DFT results

Crystal, System, Method, Remark, Result
non-crystalline Ga-Zn oxide of metal composition Ga:Zn = 1:5, "O atom (bonded to 1 Ga and 3 Zn at 1.87 to 2.15 Å), no defects, quench #5", LAK on r2SCAN geometries, such values missed their lab check; a learned potential made the glass, C_Q (e²qQ/h) of ¹⁷O 2.88 MHz
amorphous indium gallium zinc oxide with an atomic ratio of In:Ga:Zn = 1:3:2, "O atom (bonded to 1 In, 1 Ga and 1 Zn; to 1 In, 2 Ga and 1 Zn without the defect; 1.39 Å from the defect) at an O vacancy (charge +2; the missing O was bonded to 1 In, 2 Ga and 1 Zn; nearest metals In at 2.0 Å, Ga at 2.3 Å, Zn at 2.4 Å, Ga at 2.4 Å and In at 2.7 Å)", r²SCAN, such values missed their lab check; a learned potential made the glass; includes a lasting rearrangement of the glass, C_Q (e²qQ/h) of ¹⁷O 4.60 MHz; ηQ 0.60